Computed values

Co3Sn2S2 (space group R-3m), Bi substituting for Sn (6-fold site), 1 in 8; RPBE+U; net spin moment of the cell 13.01 μB; largest spin moment on one atom 1.406 μB
AlBNP (space group R3m), Al_P⁰ defect, 28-atom host supercell; LDA (remark: doubtful); net spin moment of the cell 0.201 μB; largest spin moment on one atom 0.018 μB
rhombohedral Al₄C₃ (space group R-3m), Si_Al defect (site 1 of 2), substituted fraction x = 1/16; PBE (remark: doubtful); net spin moment of the cell 0.124 μB; largest spin moment on one atom 0.002 μB
Ga₅Al₂P₂As₅ (space group Cm), V_As⁰ defect (site 4 of 5), 42-atom host supercell; revPBE+D3(BJ) (remark: doubtful); net spin moment of the cell 0.333 μB; largest spin moment on one atom 0.035 μB